First-principles data

Task: estimate the r²SCAN+rVV10 result for BaAu2SbAs (P21/m).
Answer: elastic constant (C46) -1.9 GPa

Q: What does r²SCAN give for KBiMo2O8 (P-3m1)?
A: The calculated least direct gap is 3.84 eV and the calculated band gap with spin-orbit coupling is 3.28 eV.